{"formula": "intermetallic Ca2ScZn3", "sg": "Cmmm", "xc": "DFT-r2SCAN", "stiffness coefficient c11 [GPa]": 98.2, "stiffness coefficient c12 [GPa]": 10.8, "stiffness coefficient c13 [GPa]": 34.0, "stiffness coefficient c22 [GPa]": 98.6, "stiffness coefficient c23 [GPa]": 28.4, "stiffness coefficient c33 [GPa]": 86.7}
{"formula": "intermetallic La3Pt8Ga3", "sg": "C2/m", "xc": "DFT-r2SCAN", "imaginary part of the interband dielectric function at 0.5 eV": 81, "imaginary part of the interband dielectric function at 0.75 eV": 51, "imaginary part of the interband dielectric function at 1 eV": 41, "imaginary part of the interband dielectric function at 1.25 eV": 35, "imaginary part of the interband dielectric function at 1.5 eV": 25, "imaginary part of the interband dielectric function at 2 eV": 20}